First-principles data

Q: What does DFT-r2SCAN give for a P-for-C substitution (P_{C}) (site 3 of 10) in TiSiC2 [No. 8] (1 in every 20 substituted)?
A: The net spin moment of the cell is 1 μB and the largest spin moment on one atom is 0.111 μB.

Task: estimate the DFT-PBEsol result for a Ga-for-Si substitution (Ga_{Si}) (site 2 of 2) in Pd2Si (palladium silicide) [No. 189] (16.7% Ga doping).
Answer: density of states within about 0.4 eV of the Fermi level 0.292 states/eV per atom